{"compound": "Sn3GeS6SeTe", "space_group": "Cm", "method": "LDA", "remark": "doubtful: it includes the strain energy of another functional's geometry", "mixing enthalpy with respect to R3m Sn4S6SeTe and R3m Ge4S6SeTe [meV/atom]": 8.827}